We ran rSCAN on Mg3RuPd2In2Ge (Amm2) (remark: doubtful: it includes the strain energy of another functional's geometry) and found that its excess enthalpy over a mechanical mixture of P$\bar{6}$2m Mg$_3$RuPd$_2$Ge$_3$ and P$\bar{6}$2m Mg$_3$RuPd$_2$In$_3$ is -12.34 meV per atom.